Calculated properties

r²SCAN+rVV10//rev-vdW-DF2 gives the dissociation step *CH3CH → *CH3 + *CH on the (110) facet of NiAl terminated by both Al and Ni (remark: the same calculation in rev-vdW-DF2 missed its lab check) an Ea from the adsorbed reactant of 1.09 eV.

r²SCAN + spin-orbit coupling predicts that Au3 In2 [P-3m1, no. 164] (r2SCAN-relaxed structure) (remark: the lattice has imaginary phonons at 295 K in one or more functionals) has a Fermi velocity averaged over the Fermi surface of 11.8 ×10⁵ m/s.

CCSD(T)//ωB97X-D3(BJ) predicts that the gas-phase dissociative ionization e⁻ + HfMe → Hf + CH3⁺ + 2 e⁻ (remark: not checked against measurements; an atom's spin-orbit lowering may be too small) has a thermochemical threshold at 0 K of 12.77 eV.

transition-state theory on rev-vdW-DF2//r²SCAN+rVV10 gives the reaction SiH3(NiPr2) → SiH3* + NiPr2* (SiH3(NiPr2) = (diisopropylamino)silane) at a full inhibitor layer of butanethiol (bound by BuSH → C4H9S* + ½ H2; 5.9 per nm²) on bare Mo(110) (1.54 nm² cell, gas at 10 Pa) (remark: not checked against measurements; a structure isn't fully relaxed; from a constrained structure, not a true saddle; the final products' energy is unknown; the inhibitors move aside, over an unknown barrier; with estimated vibrations) a base-10 logarithm of the per-site net rate in s⁻¹ at 150 °C, assuming no competing reactions of -70.7, a base-10 logarithm of the per-site net rate in s⁻¹ at 250 °C, assuming no competing reactions of -57.6 and a base-10 logarithm of the per-site net rate in s⁻¹ at 350 °C, assuming no competing reactions of -48.5.

HSE06-D3(BJ)//r²SCAN+rVV10 gives the reaction Ga(NMe2)2* + F* + Ga(NMe2)3(g) → Ga(NMe2)3* + GaF(NMe2)2(g) at a top Ga atom (originally bonded to 5 F) on fivefold-coordinated site on GaF3(01-12) (surface unit cell of 2.01 nm²) (remark: not checked against measurements; a state may be metastable) a reaction energy of ligand uptake of -0.46 eV.

r²SCAN+rVV10 gives a surface Si atom (bonded to H and 2 Si, and to C of the adsorbate; 0.1 Å above the adsorbate-free surface's top heavy atom) beside reacted ZnMe2 (split into CH3Zn (on Si) and CH3 (on Si)) on dimerized Si(100) (2×1) with a monolayer of H, one on each dimer atom (surface coverage 0.85 nm⁻²) (remark: other products may be lower) a bond length d(Si-H) of 1.50 Å, a smallest bond length d(Si–Si) of 2.35 Å, a longest Si–Si bond length of 2.36 Å and a bond length between surface Si and adsorbate C of 1.89 Å.

DFT-HSE06 gives the oxygen vacancy adjacent to the hydrogen interstitial in sinoite (disilicon dinitride oxide) (lowest-energy configuration for each charge state) (remark: the supercell may bias an open shell's anisotropy; not checked against measurements) a P_min (q = -2, EF at VBM), lowest principal value of the elastic dipole tensor Pij (P > 0 for expansion) of -6.5 eV, a middle eigenvalue of the elastic dipole tensor, charge state -2, EF at the valence band maximum (positive for lattice expansion) of 2.0 eV and an elastic dipole tensor, max. principal value (q = -2, EF at VBM, > 0 for expansion) of 5.9 eV.

DFT-HSE06 gives an interstitial O2 molecule in a-InZnO with In:Zn = 1:1 (mean over sites beside voids) (remark: a learned potential made the glass; not checked against measurements, and a related check on crystals missed; the sites that gave a value needn't be typical) a U_eff of 0.34 eV.

r²SCAN with HSE06 band edges gives the ruthenium interstitial in alpha-aluminium trifluoride (under the most favourable growth conditions for the dopant, Δμ_Ru = 0 eV relative to the elemental phase) (remark: a lower state may be missing; an unsure finite-size correction; the guest may have taken a host atom's site; not checked against measurements) an E_f(q = +4, EF = E_VBM) of -7.97 eV and an E_f(q = +3, EF = E_VBM) of -7.10 eV.

DFT (LDA) predicts that an SnS-type monolayer of SnSe (at +4% strain along the armchair axis with the other axis held, in a form with no polar shift, on the polar form's lattice) (remark: not checked against measurements) has a relative energy E_rel with the polar configuration as reference of 15.69 meV per 4-atom cell.

HSE06-D3(BJ)//r²SCAN+rVV10 gives the reaction O-H* + TiCl4 → O-TiCl3* + HCl on amorphous TiO2 with 4.1 OH per nm² (1.46 nm² cell) (remark: r2SCAN+rVV10 missed its lab check on barriers; a higher saddle may lie on the way; one patch of a glass that a learned potential made) a ΔETS (vs. separated reactants) of -1.30 eV.

DFT-r2SCAN predicts that the Cl_O defect in a-In-Ga-Zn-O with a cation ratio of In:Ga:Zn = 1:3:6 (remark: a learned potential made the glass; not checked against measurements) has a site-to-site standard deviation of the oxygen vacancy filling energy (from ½Cl2, charge 0 → +1, EF at the conduction band minimum) of 0.74 eV and a site-to-site standard deviation of the oxygen vacancy filling energy (from ½Cl2, charge +2 → +1, EF at the conduction band minimum) of 0.56 eV.

r²SCAN+rVV10 gives the reaction [C6H6N]* + HfCl4 → Cl* + [C6H6N]HfCl3 at a full inhibitor layer of aniline (bound by aniline + OH* → C6H6N* + H2O; 4.2 per nm²) on Cu2O(100) with 5.6 bridging OH/nm² (model of native copper oxide) (1.43 nm² surface unit cell) (remark: not checked against measurements) a reaction energy to the fully separated products, referenced to the separated reactants of 0.48 eV.

r²SCAN+rVV10 gives a surface O atom (bonded to H and Si, and to Hf of the adsorbate; level with the adsorbate-free surface's top heavy atom) beside the adsorbed product of the step O-Hf(NEtMe)3* → O-Hf(NEtMe)(NMeCHMe)* + HNEtMe (earlier: Hf(NEtMe)4 binds at O-H and loses NEtMe as HNEtMe) on (101) face of alpha-cristobalite SiO2 carrying 4.9 hydroxyls per square nanometre as single silanols (surface coverage 0.61 nm⁻²) (remark: the product may have lower forms) a bond length d(O-H) of 0.97 Å, a bond length d(O-Si) of 1.67 Å and a bond length between surface O and adsorbate Hf of 2.26 Å.

transition-state theory on rev-vdW-DF2//r²SCAN+rVV10 predicts that the reaction [C5H14NSi]* + CoCp(CO)2 → C5H5* + [C5H14NSi]Co(CO)2* (CoCp(CO)2 = dicarbonyl(cyclopentadienyl)cobalt) at a full inhibitor layer of (dimethylamino)trimethylsilane (bound by SiMe3(NMe2) → SiC5H14N* + ½ H2; 1.9 per nm²) on bare Ru(0001) surface (10 Pa gas pressure, 1.57 nm² cell) (remark: not checked against measurements; from a constrained structure, not a true saddle; with estimated vibrations) has a base-10 logarithm of the per-site net rate in s⁻¹ at 150 °C, assuming no competing reactions of -27.4, a base-10 logarithm of the per-site net rate in s⁻¹ at 250 °C, assuming no competing reactions of -22.5 and a base-10 logarithm of the per-site net rate in s⁻¹ at 350 °C, assuming no competing reactions of -19.5.

r²SCAN ΔSCF on HSE06 geometries gives a Ge atom (bonded to 3 Si at 2.39 to 2.46 Å and 1 Ge at 2.49 Å; 0.5 Å into the Si0.75Ge0.25 from the interface) in a stack of SiO2/Si0.75Ge0.25(001) strained to Si (remark: atoms' shifts narrowly missed their lab check; one small model of the interface; the alloy is an ordered stand-in) a germanium 2p binding energy minus its average over the interior of the Si0.75Ge0.25 of 0.10 eV.